Simulation summary

Task: estimate the r²SCAN result for PtSn$_{4}$ in Ccce, #68.
Answer: density of states within about 0.2 eV of the Fermi level 0.298 states/eV per atom

Q: What does PBE+D3(BJ) give for AlB$_{2}$As$_{3}$ in P-6m2, #187 (at p = 2 GPa)?
A: The change in volume is -4.033 %.

Q: What does GW (G0W0@PBE) give for 1T-HfSe$_{2}$?
A: The calculated band gap is 0.95 eV.
Experimentally, it has a band gap of 1.13 eV (CdI2 type, indirect, optical absorption).

Task: estimate the LDA result for MgGeN2 in P3m1.
Answer: formation energy -0.66 eV/atom

Task: estimate the LDA result for NiAs-type CrTe in P63/mmc (remark: doubtful: it includes the strain energy of another functional's geometry).
Answer: formation energy 0.26 eV/atom

Q: What does r²SCAN+rVV10 give for SiGe in Cm, #8 (biaxial ε$_{∥}$ = +2%, (001) plane)?
A: The volume is 22.0 Å³/atom.

Q: What does rigid-ion Morse (force field) give for Sr3ZrTi2O9 in P-3m1 (-0.75% biaxial strain in the (11-20) plane)?
A: The volume is 12.7 Å³/atom.

Task: estimate the PET-OMat-S (machine-learned potential) result for NbTa in R-3m, #166.
Answer: volume 18.8 Å³/atom

Task: estimate the r²SCAN result for ZrTa$_{2}$C$_{3}$ in P-3m1, #164 (uniaxial [0001] strain of +2.4%).
Answer: volume 11.8 Å³/atom

Q: What does r²SCAN give for WMo$_{2}$Si$_{6}$ in C222, #21 (biaxial ε$_{∥}$ = +3%, (010) plane)?
A: The longest distance from Si to its first shell of neighbours is 2.731 Å and the strain normal to the (010) plane is -1.219 %.

Q: What does rev-vdW-DF2+U give for SrAl2ZrO6 in R32 (remark: doubtful)?
A: The hole mass (harmonic mean over directions) is 1.984 m_e.

Task: estimate the GGA-PBEsol result for NaMnO$_{2}$ in C2/m, #12 (constrained to the NaNiO$_{2}$ lattice) (remark: doubtful: the gap is so narrow that the bands may be crossed or inverted).
Answer: calculated band gap 0.08 eV